MoO6Te (No. 148) was studied in DFT-r2SCAN, where its shortest Mo–O bond length equals 1.90 Å and its shortest Te–O bond length equals 1.91 Å.
Within r2SCAN+rVV10, CsKSe3Si (No. 12) is found to have a selenium 4p band centre (filled states only, valence band top at zero) of -1.57 eV.
Within DFT-r2SCAN, Ni2Si3Sr (No. 63) is found to have a volume of 15 Å^3/atom.
Cu3GaZn2 (No. 65) was studied in DFT-r2SCAN, where its unscreened Drude plasma frequency ħω_p equals 8.67 eV, its lowest of the three principal unscreened plasma energies equals 8.32 eV, its lowest-energy plasmon equals 13.89 eV, its −ε1/ε2 at 633 nm equals 0.54, its solar absorptance at zero transmittance equals 25 % and its light transmittance τv of a 10 nm layer equals 26 %.
Within DFT-r2SCAN, CuGe4HfZr (No. 63) is found to have a DOS at EF with SOC of 0.26 per eV per atom.
C18H18S4 (No. 14) was studied in r2SCAN+rVV10, where its volume equals 10 Å^3/atom.
Within r2SCAN+rVV10 shifted to the HSE06 gap, C18H26Mo4N6O14 (No. 2) is found to have a direct-transition absorption onset at α = 1 × 10⁴ cm⁻¹ of 4.34 eV, a calculated absorption onset energy minus bandgap of 0.51 eV, a direct-transition absorption onset at α = 10 × 10⁴ cm⁻¹ of 4.95 eV, a direct contribution to the absorption coefficient at 589 nm of 0.00 per μm and an ideal solar cell efficiency for a 0.5 μm thick absorber with direct absorption only of 0.0 %.
Within r2SCAN+rVV10, KLiCuBr4 (P-1) is found to have a CBM effective mass of 12.00 m₀.
Within DFT-r2SCAN, CaZn4 (No. 139) is found to have an electronic density of states at the Fermi level N(EF) of 0.29 per eV per atom.
Within DFT-r2SCAN, DyF6K2Na (No. 87) is found to have an E_form of -3.6 eV per atom.
Within DFT-r2SCAN, In6Pt4Y (No. 121) is found to have an interband ε2 averaged over 800–2500 nm of 18.
BiCuIrO5 (No. 2) was studied in r2SCAN+U, where its Bi 6s PDOS at EF (states/eV/Bi atom) equals 0.12, its Bi 6p PDOS at EF (states/eV/Bi atom) equals 0.054, its Cu 3d PDOS at EF (states/eV/Cu atom) equals 0.047, its Ir 5d PDOS at EF (states/eV/Ir atom) equals 0.83 and its O 2p PDOS at EF (states/eV/O atom) equals 0.20.
Within DFT-r2SCAN, the 237Np nuclear gamma resonance (NGR) spectrum of CaCl6NpRb (No. 163) is found to have a δIS (Np, rel. to NpAl2) of 29 mm/s.
Be2Ru (No. 194) was studied in DFT-r2SCAN, where its EFG tensor eigenvalue Vzz for Ru equals -0.32 ×10²¹ V/m², its asymmetry parameter of the electric field gradient at Ru equals 0.00, its magnitude of CQ(Ru) equals 3.56 MHz and its highest Ru NQR frequency equals 1.07 MHz.
Within r2SCAN+rVV10, ordered Hg0.5Zn0.5Te (No. 160) is found to have an average QTAIM charge of Hg of 0.15 e, an average QTAIM charge of Zn of 0.61 e and an average QTAIM charge of Te of -0.38 e.
Cu2Ge4Sc3 (No. 12) was studied in DFT-r2SCAN, where its real part of the dielectric function at 633 nm equals 7.2 and its ε2 at 633 nm equals 22.